Within DFT-r2SCAN, Nd₃IrO₇ (P2₁/c) is found to have a sizes of spin moments without 4f moments (with spin-orbit coupling, Ir) of 0.73 μB and a net spin moment without 4f moments (with spin-orbit coupling) of 0.81 μB per formula unit.